Formula; Symmetry; System; Functional; Remark; Result
interstitial O near the interface of HfO2/SiO2 on Si0.5Ge0.5(001) strained to Si; -; 0.8 Å into the amorphous SiO2 from interface 1, the upper (001) face of Si0.5Ge0.5 against SiO2, bonded to 2 Si at charge 0, bonded to 2 Si at charge -2; TASK; "one site in one model; its rebonding leaves an atom further out short of a bond; not converged with the cell's size; the same calculation in HSE06 missed its lab check"; thermodynamic charge transition level ε(0/-1) referenced to the Si0.5Ge0.5 valence band maximum 0.46 eV
β-gallium(III) oxide; -; O-O pair (O_i–O_i), charge 0, at a 3-fold site of O, C1 but nearly Cs symmetry, local vibrational mode: the 2nd highest of 2, mainly a stretch of O-O; r2SCAN; its lab check passed, but had no case like this; "harmonic isotopic frequency shift on replacing ¹⁶O with ¹⁸O at both O sites of the defect -23.3 cm⁻¹; harmonic ¹⁶O → ¹⁸O isotope shift for an O atom 1.47 Å from the defect O atom -30.0 cm⁻¹"
Ga dangling bond with three N back-bonds and added OH near the SiO2 interface on the polar faces of GaN; -; 0.7 Å deep in GaN, interface 1, Ga-face (0001) GaN/SiO2; HISS; "one site in one model; shallow levels aren't counted; a lower structure may be missing; the passivant also bonds to other atoms; its depth differs with its charge"; charge state with the lowest formation energy at every Fermi level in the GaN gap 0.00 e
gallium zinc oxide (amorphous, 1 Ga per 1 Zn); -; O atom (neighbours Ga at 1.83 Å (which has 4 O), Zn at 1.89 Å (4 O), Zn at 1.90 Å (4 O)), defect-free, melt-quenched sample 3; r2SCAN; "not checked against measurements; a learned potential made the glass"; initial-state O 1s core-level binding energy shift relative to the O average in the defect-free film -0.21 eV
aluminum; Fm-3m, no. 225; Si impurity; PBEsol on r2SCAN geometries; the same calculation in r2SCAN missed its lab check on differences between solutes; equilibrium activation energy for diffusion by the vacancy mechanism, relative to its most stable site 1.22 eV
zinc-blende Ge0.5Si0.5; -; Zr replacing Si (Zr_Si), ordered cell, q = 0, Zr relaxed off-site; PBEsol (partly with r2SCAN force constants) + T-matrix; "not checked against measurements; from a small supercell, whose images affect the defect strongly; the real, disordered material conducts heat much less well"; lowest resonant phonon-scattering frequency, sharp or broad, from the scattering phase shifts 2.0 THz
a-Si3N4 with 4.3 NH2 sites/nm² and 4.3 NH sites/nm²; -; band of the symmetric N-H stretch of hydrogen-bonded NH2 bonded to Si (one mode per cell) at the reacting site after the step N-H* + SiMe3(NMe2) → N-SiMe3* + HNMe2, A_cell = 1.2 nm²; r2SCAN+rVV10; "one small patch, and a learned potential made the glass; the product may have lower forms"; "mean internuclear distance r of the bonds taking part in the stretch 1.013 Å; Cartesian spring constant between the bonded atoms along the internuclear axis 40.6 eV/Å²; H···N hydrogen-bond length 2.06 Å"
amorphous In-Zn oxide (In:Zn = 5:1); -; O atom (neighbours In at 2.03 Å (which has 5 O), In at 2.06 Å (5 O), In at 2.12 Å (5 O)), defect-free, quenched sample 5; HSE06 ΔSCF on r2SCAN geometries; "not checked against measurements; a learned potential made the glass"; O 1s core-level binding energy shift relative to the O average in the defect-free film -0.03 eV
reaction Ni(Me-amd)* → Ni* + Me-amd* on Al-terminated NiAl(100); -; Me-amd: N,N'-dimethylacetamidinate; r2SCAN+rVV10//rev-vdW-DF2; this method puts whole depositions too far uphill; ΔEr (each adsorbed species calculated separately) -0.07 eV
aluminum nitride; -; interstitial Al (Al_i), total spin moment of 1 μB in the +2 charge state and 0 μB in the +1 charge state; DD-r2SCAN + one-dimensional multiphonon theory with HSE06 coupling; "one charge is never the lowest (negative U); other routes probably dominate; such values missed their lab check badly, and real capture can be far faster"; electron trapping cross-section at room temperature, direct multiphonon mechanism, trap charge +2 before capture 2.3e-17 cm²
pristine C54 TiSi2(001); -; Si atom (bonded to 3 H and N, and to Ti of the surface) of intact adsorbed SiH3(NiPr2), adsorbed at an areal density of 0.64/nm²; r2SCAN+rVV10; "the thin slab distorts; the surface is metastable, as it has a lower form; a bond of the surface opens"; "shortest Si–H bond length 1.50 Å; maximum Si–H bond length 1.70 Å; bond length d(Si-N) 1.74 Å; Si–Ti bond length to the surface 2.62 Å; Δz above the uppermost heavy atom of the adsorbate-free surface 2.1 Å"
clean (-111) surface of HfO2 in the monoclinic phase; -; band of the symmetric Mo-F stretch of F bonded to Mo (one mode per cell) at the reacting site after the step MoF6 → MoF5* + F*, A_cell = 1.3 nm²; PBEsol; "not checked against measurements; other bonds also changed, which the equation doesn't show; the product may have lower forms; rough, from few k-points"; IIR per cell (in-plane, x + y) 44 km/mol
gas-phase dissociative ionization e⁻ + Sb(SMe)3 → Sb(SMe)2⁺ + SMe + 2 e⁻; -; -; r2SCAN-D4//ωB97X-D3(BJ); not checked against measurements; reaction threshold energy from thermochemistry at 0 K 9.09 eV
indium gallium oxide (amorphous, 1 In per 1 Ga); -; "O atom (bonded to 1 In and 2 Ga; 1.87 Å from the defect) at an O vacancy (charge +2; the missing O was bonded to 3 Ga; nearest metals Ga at 2.0 Å, Ga at 2.2 Å, Ga at 2.3 Å, Ga at 3.2 Å and In at 3.5 Å)"; r2SCAN; "such values missed their lab check; a learned potential made the glass"; "nuclear quadrupole coupling constant C_Q of ¹⁷O 5.86 MHz; ηQ 0.52"
Be-substituted m-phase Hf0.5Zr0.5O2 (P21/c) with a Be cation fraction of 3.12% and a compensating O-vacancy fraction of 1.56%; -; on a (111) polar-phase template at +2% epitaxial strain, in its own energetically favored orientation, one Zr16Hf15BeO63 quasirandom configuration; LDA; not checked against measurements; ΔE vs. polar Pca21 film -28.0 meV per formula unit
SiHI3(a) → SiI3(a) + H(a) on the Si-terminated (110) face of Mo5Si3; -; -; RPBE//rev-vdW-DF2; "it probably has a faster way to split; DFT didn't follow the whole path"; transition-state energy relative to the gas-phase reactant 0.74 eV
amorphous indium gallium zinc oxide with an atomic ratio of In:Ga:Zn = 10:1:1; -; "Ga atom (neighbours O at 1.81, 1.81, 1.91 and 2.00 Å; nearest metal In at 2.85 Å; 2.14 Å from the defect) at an O vacancy (charge +2; the missing O was bonded to 2 In and 1 Ga; nearest metals Ga at 2.1 Å, In at 2.4 Å, In at 2.4 Å, Zn at 2.9 Å and In at 3.5 Å)"; r2SCAN; "not checked against measurements; a learned potential made the glass; without the cell's charged background, about 0.2 eV higher per unit of positive charge; with the core hole its sign may differ"; "initial-state Ga 1s core-level binding energy shift relative to the Ga average in the defect-free film 0.41 eV; Ga 1s binding energy shift without final-state effects, relative to the same atom in the absence of the defect 0.62 eV"
amorphous InGaZnO4 with 6.9 OH/nm²; -; "band of the bend of OH bonded to two Zn (mixed with the bend of OH bonded to Ga and In; the lower in wavenumber of 2 such; one mode per cell) at the reacting site before the step O-H* + O-AlMe2* → (O)2AlMe* + CH4 (earlier: AlMe3 monomer binds at O-H and loses Me as CH4), A_cell = 1.2 nm²"; r2SCAN+rVV10; "not checked against measurements; one small patch, and a learned potential made the glass; noisy force constants"; infrared intensity per cell for polarization perpendicular to the surface 8.9 km/mol
MoOCl3 adsorbed on Mo(110) with an Si precoverage of 10.7 nm⁻²; -; lateral cell area: 1.12 nm²; r2SCAN+rVV10//rev-vdW-DF2; "the same calculation in rev-vdW-DF2 missed its lab check on clean surfaces; the surface itself rearranges; an adsorbed state may be short-lived; it may split as it lands"; change in adsorption energy relative to the clean surface (positive = weaker binding) 3.01 eV
7 at.% F-doped silica glass (SiOF) modeled as Si36F8O68; -; reaction Si-O + H2S → Si-SH + H-O of one molecule with one Si-O bond, attack on the Si of an SiO4 unit at one 1.63 Å bond chosen for a low saddle point, leaving O shared by 2 Si with a bridging angle of 132°; rev-vdW-DF2 on r2SCAN+rVV10 geometries; "the same calculation in r2SCAN+rVV10 missed its lab check on reaction energies; the glass is a bond-switching model"; ΔE_rxn (vs. free molecule + empty glass, negative = favourable) 1.15 eV
zinc-blende ZnS; F-43m; interstitial H, charge +1, atom: S with 1 H at 1.35 Å and 3 Zn at 2.40 to 2.41 Å, 1.3 Å from the defect; r2SCAN ΔSCF; such values missed their lab check, which had only other elements; "ΔBE(S 2p) vs. defect-free bulk 1.68 eV; initial-state contribution to the S 2p core-level shift relative to the perfect crystal 1.42 eV; screening contribution to the S 2p binding-energy shift with respect to the pristine crystal 0.26 eV"
amorphous indium gallium zinc oxide with an atomic ratio of In:Ga:Zn = 1:3:6; -; "O atom (neighbours Ga at 1.82 Å (which has 4 O), Zn at 1.91 Å (4 O), In at 2.17 Å (5 O); 2.77 Å from the defect) at interstitial H (charge -1; as H on metal; nearest metals In at 1.8 Å, Zn at 1.9 Å, Zn at 2.5 Å, Zn at 3.0 Å and Zn at 3.0 Å)"; r2SCAN ΔSCF; "not checked against measurements; a learned potential made the glass; usually not the lowest form at this charge; without the cell's charged background, about 0.2 eV higher per unit of positive charge"; O 1s core-level binding energy shift relative to the O average in the defect-free film -0.38 eV
pristine GaN (10-10) facet; -; "Cl atom (bonded to Ti, and to Ga of the surface; one of 4 alike) of intact adsorbed TiCl4, adsorbed at an areal density of 1.01/nm²"; r2SCAN ΔSCF on r2SCAN+rVV10 geometries; "its lab check passed, but had no case like this; partly dissociated, with a bond stretched by over 18%"; Cl 2p3/2 binding energy (referenced to the vacuum level of the adsorbate-free surface, calibrated to one measured line) 203.84 eV
near-interfacial O_i defect in an a-Al2O3/a-InGaZn4O7 stack; -; distance to interface 1 = 5.1 Å, in a-Al2O3, CN(Al) = 3 at q = 0, CN(Al) = 3 at q = -2; HSE06; one site in one model; "net spin moment of the cell at charge -2 0.00 Bohr magnetons; distance from the O atom to its nearest bonded neighbor, Al, in the -2 charge state 1.762 Å; IAO charge on the oxygen atom (q = -2) -0.88 e"
H3O⁺-driven hydrolytic Si–C bond breaking in aqueous solution for SiF3–C2H5, a cluster model of an unexposed or plasma-treated low-k film; -; 3 extra explicit H2O, [etchant] = 1 M, associative pathway; LC-ωPBE-D3(BJ)/SMD//B3LYP-D4; "this method missed its lab check; the change with temperature is unreliable; probably too high, as the hydronium must stay beside the bond"; "per-bond log10 TST rate (rate in s⁻¹) for 1 M etchant at T = 80 °C -15.5; per-bond log10 TST rate (rate in s⁻¹) for 1 M etchant at T = 160 °C -12.3"
bare InN(10-10); -; neutral P atom on N's site, lateral cell area of 1.61 nm²; HSE06-D3(BJ)//r2SCAN+rVV10; r2SCAN+rVV10 missed its lab check; "segregation energy from the 6th layer to the outermost layer, negative when segregation is favoured -1.50 eV; ΔE_seg from layer 6 to layer 2, negative when the atom prefers layer 2 -0.24 eV; E_seg (layer 6 → layer 3), negative if favorable -0.22 eV; E_seg(6→4), negative = favourable -0.02 eV"
(101) surface of α-cristobalite SiO2 with 4.9 Q³ silanols/nm²; -; "band of the symmetric Si-C stretch of CH3 bonded to Si (mixed with the symmetric Si-O stretch of O bonded to two Si; one mode per cell) at the reacting site before the step O-SiMe3* + [AlMe2(OiPr)]2 → O-Al2Me3(OiPr)2* + SiMe4 (earlier: SiMe3(NMe2) binds at O-H and loses NMe2 as HNMe2), A_cell = 1.6 nm²"; r2SCAN+rVV10; less sure, as it couples to atoms that were held; weight of the assigned motion in the band 72 %
monoclinic ZrO2; P21/c; N on O's site next to Y on Zr's site, charge -1, spin 1/2, on the O site with 4 Zr at a mean 2.21 Å, about C1 symmetry, nucleus: O with 4 Zr at 2.14 to 2.34 Å, 2.62 Å from the atom with the most spin; HSE06; this charge is never the stable one; integrated p spin density inside the atomic PAW sphere 0.025 electrons
Ge(111), with one Br on each top Ge atom; -; "etch step (*Ge)2GeBr2 → the surface without it + GeBr2(g) (GeBr2 leaving; once the site has reacted with 1 HBr), 1.25 nm² cell"; RPBE//r2SCAN+rVV10; "r2SCAN+rVV10 missed its lab check on barriers; includes the relief of any strain from the step before; includes the strain of a crowded layer"; "reaction barrier -0.36 eV; activation energy of the reverse reaction starting from the adsorbed products 1.43 eV; overall reaction barrier, taken as the greatest climb from any state to a later one on the energy profile including desorption 0.00 eV"
a single Ti adatom on Ag(111) under 3% of biaxial compression; -; -; PBEsol; not checked against measurements; minimum activation energy for surface diffusion by hopping 0.010 eV
H-terminated Si(100)-(2×1) (one H per dimer atom); -; "band of the bend of CH bonded to two C and Si (mixed with the C-C stretch of CH bonded to two C; the 2nd highest in wavenumber of 3 such; one mode per cell) at the reacting site after the step Si-H* + CoCp2 → Si-C5H5* + CoH(C5H5), A_cell = 1.2 nm²"; rev-vdW-DF2; "not checked against measurements; the product may have lower forms"; infrared intensity per cell for polarization perpendicular to the surface 0.8 km/mol
amorphous indium gallium zinc oxide with an atomic ratio of In:Ga:Zn = 3:1:2; -; "In atom (bonded to 6 O; to 5 O without the defect; 3.61 Å from the defect) at an O vacancy (charge +2; the missing O was bonded to 1 In, 1 Ga and 1 Zn; nearest metals Zn at 1.8 Å, Ga at 2.0 Å, In at 2.6 Å, In at 3.3 Å and In at 3.4 Å)"; r2SCAN; "such values missed their lab check, which had only other elements; a learned potential made the glass; the structure isn't a minimum in HSE06"; "C_Q(¹¹⁵In) -250 MHz; ηQ 0.13"